{"formula": "PdMgSr", "sg": "Pnma", "xc": "r2SCAN meta-GGA", "net magnetization [μ_B/atom]": 0.00}
{"formula": "NaYCo6F16", "sg": "I422", "xc": "r2SCAN+U", "E_form [eV per atom]": -2.71}